First-principles data

Ag2Ga2SSe3 (C2), +0.8% biaxial strain in the (001) plane / GLLB-SC / calculated band gap: 1.36 eV